First-principles data

Calculations on NiInSn (I4/mmm) with MACE-MPA-0 (machine-learned potential) yield a stiffness matrix element C44 of 13.21 GPa, a VRH Poisson's ratio of 0.352, a longitudinal sound speed in the polycrystalline material of 3.525 km s⁻¹, a shear sound speed (polycrystalline) of 1.684 km s⁻¹ and a Debye temperature from elastic constants of 207.2 K.

Calculations on Nb6IrNi (Pm-3) with MACE-MPA-0 (machine-learned potential) yield a lowest q = 0 optical phonon frequency ν_opt (minus sign if imaginary) of 76.27 1/cm.